bare Cu(111), reaction HCOOH → O2CH* + H* (by O-H scission), 0.88 nm² cell / rev-vdW-DF2//r2SCAN+rVV10 (remark: r2SCAN+rVV10 missed its lab check on barriers) / activation barrier (from the adsorbed state) 0.63 eV / transition-state energy (relative to the separated reactants) 0.23 eV
otherwise clean GaN(10-10), reaction H2(g) + CH3* → H* + CH4(g) (exchange with a surface group; the molecule's H atom bonds to the surface group's C atom, and the rest of the molecule stays on the surface) at a surface Ga atom, a neighbouring N bears H, 1.32 nm² cell / r2SCAN+rVV10 (remark: not checked against measurements) / activation barrier (from the adsorbed state) 1.09 eV / transition-state energy (relative to the separated reactants) 0.93 eV / reverse barrier (from the adsorbed products) 0.89 eV / overall barrier (largest rise from any state to a later one, desorption included) 1.09 eV
α-cristobalite SiO₂(101) surface with 4.9 single silanols/nm², etch step (*O)3Si(CH3) + H2O(g) → (*O)2Si(CH3)(OH) + *OH (H2O breaking the Si-O back bond), supercell cross-section 1.63 nm² / r2SCAN+rVV10 (remark: this method missed its lab check on barriers) / activation barrier (from the adsorbed state) 1.99 eV / transition-state energy (relative to the separated reactants) 1.37 eV / reverse barrier 1.48 eV
a-HfO₂ slab with 6.7 surface OH per nm², reaction O-[C5H13O2Si]* + Hf(NEtMe)4 → O-Hf(NEtMe)3* + [C5H13O2Si]NEtMe* (Hf(NEtMe)4 = tetrakis(ethylmethylamido)hafnium) at a full inhibitor layer of trimethoxy(propyl)silane (bound by Si(nPr)(OMe)3 + H* → SiC5H13O2* + CH4O; 2.5 per nm²), less one molecule per cell,, simulation cell cross-section 1.19 nm² / r2SCAN+rVV10 (remark: not checked against measurements; an unconfirmed saddle; crowded by its periodic images; one patch of a glass that a learned potential made) / activation barrier (from the adsorbed state) 1.78 eV